First-principles data

Sb2Se [P2_1/m] by r2SCAN+rVV10 → mean Bader basin volume (Sb) 28.3 Å³, mean Bader basin volume (Se) 31.2 Å³
Mo5SnV6 [Immm] by r²SCAN → states at the Fermi level per eV per atom of its element (V 3d) 0.80, states at the Fermi level per eV per atom of its element (Mo 4d) 0.37, states at the Fermi level per eV per atom of its element (Sn 5s) 0.040, states at the Fermi level per eV per atom of its element (Sn 5p) 0.22
Cl2F4SnTl2 [C2/m] by r2SCAN+rVV10 → mean Bader charge (Tl) 0.85 e, mean Bader charge (Sn) 2.62 e, mean Bader charge (Cl) -0.63 e, mean Bader charge (F) -0.77 e
PtAuSn4 [P4/mmm] by r²SCAN → absorption of a small sphere in water (400 to 700 nm) 16 μm²/μm³, absorption of a small sphere in water (700 to 1350 nm) 3.9 μm²/μm³
CeRhSe3 [Pnma] by HSE06 → theoretical least direct gap 0.74 eV
Ba2InPrSe5 [Cmc2_1] by r2SCAN+rVV10 → electron mass (along a) 0.17 m_e, electron mass (along c) 0.28 m_e, electron mass (along b) 0.50 m_e
FeRh6Al5 [Cmmm] by r²SCAN → energy of formation -1.02 eV per atom
AgNbZn6 [P4/mmm] by r²SCAN → bulk modulus 116 GPa
RbCoIrS3 [P21/m] by r²SCAN → energy above hull 20 meV/atom, cohesive energy 4.31 eV/atom, density 5.61 g/cm³, formation energy with spin-orbit coupling -0.734 eV/atom
Eu2Ge [Pnma] by r²SCAN → shear modulus 16.5 GPa, Young's modulus 42.5 GPa, Poisson ratio 0.29, density 6.99 g/cm³, hydrostatic bulk modulus 31.9 GPa, universal anisotropy index 1.4
CuPt2Ti [Pmmn] by r²SCAN → permittivity at 633 nm (ε1) 7.7, permittivity at 633 nm (ε2) 28
LiOsSiV [F-43m] by r2SCAN shifted to the HSE06 gap → refractive index at long wavelengths 4.98, electronic permittivity 24.8, refractive index at 589 nm 5.61, onset of direct absorption at 1 per μm 1.54 eV, theoretical onset above band gap 0.63 eV, onset of direct absorption at 10 per μm 1.56 eV
AgBRh2 [P-3m1] by r²SCAN → field gradient Vzz (Rh) -1.63 ×10²¹ V/m², field gradient's asymmetry (Rh) 0.00, field gradient Vzz (Ag) -2.70 ×10²¹ V/m², field gradient's asymmetry (Ag) 0.00, field gradient Vzz (B) 0.00 ×10²¹ V/m²
CeNa3Sc3Se8 [R-3m] by r2SCAN+rVV10 → field gradient Vzz (Na) -0.169 ×10²¹ V/m², field gradient's asymmetry (Na) 0.36, quadrupole coupling size (Na) 0.425 MHz, highest NQR line (Na) 0.217 MHz, field gradient Vzz (Ce) 5.48 ×10²¹ V/m², field gradient's asymmetry (Ce) 0.00
CaGaRh2Sn [P4/nmm] by r²SCAN → energy of formation -0.69 eV per atom
CuNb3Pd2 [P4/mmm] by r²SCAN → interband ε2 (0.5 eV) 81, interband ε2 (0.75 eV) 76, interband ε2 (1 eV) 54, interband ε2 (1.25 eV) 40, interband ε2 (1.5 eV) 33, interband ε2 (2 eV) 19
Pd15Sn4Te [P4/mmm] by r²SCAN → width of hyperbolic range 0.00 eV, mean interband ε2 from 800 to 2500 nm 46
CaCoNa2O4 [I-4] by r2SCAN+U → net moment 0.00 μB per atom
AgSc4Zn5 [P4/mmm] by r²SCAN → nearest neighbours (Ag–Zn) 2.75 Å, nearest neighbours (Sc–Zn) 2.86 Å
C18H24O2 [P-1] by r2SCAN+rVV10 → nearest neighbours (C–H) 1.08 Å, nearest neighbours (C–O) 1.35 Å, nearest neighbours (C–C) 1.37 Å
InRh3 [I4/mmm] by r²SCAN (remark: metallic, and in good metals electrons carry most of the heat) → electronic thermal conductivity by Wiedemann Franz at 300 K 15 W/(m K), bulk over shear modulus 2.49, longitudinal sound speed 5.33 km/s, transverse sound speed 2.73 km/s, mean sound speed 3.05 km/s, Debye temperature 368 K, minimum lattice thermal conductivity 0.98 W/(m K)
Au6GaSi [P-1] by r²SCAN → energy of formation 0.03 eV per atom
Au2Ca3Si4 [C2/m] by r²SCAN → mean Bader basin volume (Ca) 14.0 Å³, mean Bader basin volume (Au) 30.4 Å³, mean Bader basin volume (Si) 22.8 Å³
VMoGaC [P-6m2] by r²SCAN → log moment slope with log volume 6.33, hydrostatic bulk modulus 196 GPa